## hexagonal ordered Zr0.5Ti0.5As (10-10) surface (space group P63mc)
DFT (r2SCAN) results
work function: 4.2 eV

## Sc4TeS2 (space group Cmcm), (001) surface
r²SCAN+rVV10 results
work function: 3.4 eV

## orthorhombic GdTe3 (010) surface (space group Cmcm)
r²SCAN+rVV10 results
work function: 5.0 eV

## tetragonal Nb5Si3 (112) surface (space group I4/mcm)
DFT-PBEsol results
work function: 3.8 eV

## trigonal La3HgO2 (01-11) surface (space group P-3m1)
DFT (r2SCAN) results
work function: 2.4 eV

## tetragonal Nb2B (103) surface (space group I4/mcm)
DFT (r2SCAN) results
work function: 4.0 eV

## tetragonal Zr4NiZn (100) surface (space group I422), no spin
DFT (r2SCAN) results
work function: 3.1 eV

## cubic Ni2TaAl (211) surface (space group Fm-3m), no spin
DFT (r2SCAN) results
work function: 4.2 eV

## monoclinic Cr3Ir7 (001) surface (space group C2/m)
DFT (r2SCAN) results
work function: 4.5 eV

## Zr3ON (space group C2/m), (131) surface
DFT (r2SCAN) results
work function: 2.8 eV

## hexagonal Zr5Al3N (10-10) surface (space group P63/mcm)
DFT-PBEsol results
work function: 4.5 eV

## ErTi4N6 (space group Cmcm), (130) surface
DFT (r2SCAN) results
work function: 3.0 eV